DFT results

With r²SCAN-D4/SMD//B3LYP-D4 with 12 explicit outer waters, we obtain for the aqueous half-reaction [MoCl3(OH)(H2O)2] + H⁺ + e⁻ ⇌ [MoCl3(H2O)3] (remark: the method's mean absolute error on like measurements is 0.30 V) a standard reduction potential vs SHE of 0.08 V.
With rev-vdW-DF2, we obtain for the Si-terminated NbSi2(10-12) surface with one Si atom at 1.9 Å depth replaced by Ru a height of Ru above the clean surface's top atoms of -1.81 Å, a displacement of Ru from the lattice site of 0.10 Å, a distance from Ru to the nearest Si of 2.51 Å, a distance from Ru to the nearest Nb of 2.57 Å, a Bader charge of Ru of -0.78 e and a largest displacement of a host atom of 0.17 Å.
Calculations on the reaction CCCO* → C2* + CO* on Rh(211) with optB88-vdW//rev-vdW-DF2 (remark: the same calculation in rev-vdW-DF2 missed its lab check) yield an activation barrier from the adsorbed reactant of 0.51 eV.
With ωB97M(2) with measured sublimation enthalpies and rev-vdW-DF2's formation energy of the solid, we obtain for the reaction 2 Ru(dmbd)(CO)3(g) + 3 SiCl4(g) + 4 H2(g) → Ru2Si3(s) + 4 CH3CCH(g) + 6 CO(g) + 12 HCl(g) (dmbd: 2,3-dimethylbutadiene) (remark: the same calculation in ωB97M-V missed its lab check) a reaction enthalpy at 298 K of 17.33 eV.